Calculated properties

thermal ALD of MoSi2 on Si-terminated hexagonal MoSi2(10-11) from Mo(PF3)6, then SiHCl3, then H2 (doses: 10 Pa for 2 s then 100 Pa for 10 s then 100 Pa for 10 s, with 5 s purges) was studied in a mean-field microkinetic model on r²SCAN+rVV10//rev-vdW-DF2 (worse than guessing on published processes) (remark: this model missed its lab check; some by-products' volatility is assumed; no growth of MoSi2; that may be false, as this functional puts deposition too far uphill), where its net growth per cycle of molybdenum at a deposition temperature of 400 °C equals 0.00 atoms/nm² and its net growth per cycle of silicon at a deposition temperature of 400 °C equals 0.00 atoms/nm².